Sr$_{7}$Sn$_{23}$Sb$_{2}$O$_{32}$ (P1) by a calculation of effective masses (r2SCAN on HSE06's structure, without spin-orbit coupling) -> electron mass in the lightest direction 0.39 mₑ, electron mass in the heaviest direction 2.38 mₑ, density-of-states mass of the electrons 1.06 mₑ, electrons' distance to the next band at their edge 0.11 eV, electrons' least distance to the next band, among the states near their edge 0.05 eV, distance from the electrons' edge to the other spin's 0.00 eV
Ag16Hg7PdGe8S32 (P1) by r2SCAN -> electron mass in the lightest direction 2.33 mₑ, electrons' distance to the next band at their edge 1.70 eV, electrons' least distance to the next band, among the states near their edge 0.51 eV, distance from the electrons' edge to the other spin's 0.00 eV, hole mass in the lightest direction 2.88 mₑ, hole mass in the heaviest direction 8.24 mₑ
MgBe$_{3}$Te$_{4}$ (Pmn2$_{1}$) by r2SCAN+rVV10 -> electron mass in the lightest direction 0.18 mₑ, electron mass in the heaviest direction 1.16 mₑ, electrons' distance to the next band at their edge 0.47 eV, electrons' least distance to the next band, among the states near their edge 0.03 eV, distance from the electrons' edge to the other spin's 0.00 eV, hole mass in the lightest direction 0.45 mₑ
Tl$_{4}$ZrO$_{4}$ (P$\bar{1}$) by r2SCAN -> electron mass in the lightest direction 0.56 mₑ, electron mass in the heaviest direction 4.08 mₑ, electrons' distance to the next band at their edge 0.45 eV, electrons' least distance to the next band, among the states near their edge 0.01 eV, distance from the electrons' edge to the other spin's 0.00 eV, hole mass in the lightest direction 1.01 mₑ
Ag2HgGeS4 (Pc) by r2SCAN -> electron mass in the lightest direction 0.14 mₑ, electron mass in the heaviest direction 0.16 mₑ, electrons' distance to the next band at their edge 1.35 eV, electrons' least distance to the next band, among the states near their edge 1.25 eV, distance from the electrons' edge to the other spin's 0.00 eV, hole mass in the lightest direction 1.06 mₑ
BaLaAlSnO$_{6}$ (F$\bar{4}$3m) by a calculation of effective masses (r2SCAN on HSE06's structure, without spin-orbit coupling) (remark: or more) -> electron mass in the lightest direction 50.00 mₑ, electron mass in the heaviest direction 50 mₑ
SrAlSbO (P63mc) by r2SCAN+rVV10 -> electron mass in the lightest direction 0.20 mₑ, electron mass in the heaviest direction 1.12 mₑ, electrons' distance to the next band at their edge 0.48 eV, electrons' least distance to the next band, among the states near their edge 0.25 eV, distance from the electrons' edge to the other spin's 0.00 eV, hole mass in the lightest direction 0.39 mₑ